First-principles data

| compound | system | functional | remark | quadrupole coupling C_Q of ¹¹⁵In [MHz] |
|---|---|---|---|---|
| amorphous indium gallium zinc oxide with an atomic ratio of In:Ga:Zn = 1:1:2 | In atom (bonded to 6 O; 4.00 Å from the defect) at an O vacancy holding two H (charge +2; as one H on metal and a hydroxyl; the missing O was bonded to 3 In and 1 Zn; nearest metals Zn at 1.9 Å, In at 2.0 Å, In at 2.3 Å, In at 2.9 Å and Zn at 3.7 Å) | HSE06 on r²SCAN geometries | such values missed their lab check, which had only other elements; a learned potential made the glass | 202 |
| amorphous indium gallium oxide with an atomic In:Ga ratio of 1:1 | In atom (bonded to 6 O at 2.06 to 2.30 Å), defect-free, quenched sample 2 | HSE06 on r²SCAN geometries | such values missed their lab check, which had only other elements; a learned potential made the glass | -215 |